We ran r2SCAN ΔSCF on r2SCAN+rVV10 geometries on a Se atom (bonded to 2 H, and to Al of the surface) of intact adsorbed H2Se on Al$_2$O$_3$(0001) (α phase, clean surface) (θ = 0.73 nm⁻²) (remark: not checked against measurements; at best metastable, as a reacted form is lower) and found that its XPS chemical shift of Se 3d5/2 vs. Se bonded to 2 H in H$_2$Se(g) is -0.41 eV, its Se 3d5/2 binding-energy shift excluding final-state relaxation, relative to Se coordinated to 2 H in gaseous H$_2$Se is 1.05 eV and its core-hole screening part of the Se 3d5/2 CLS relative to Se coordinated to 2 H in an isolated H$_2$Se molecule is -1.46 eV.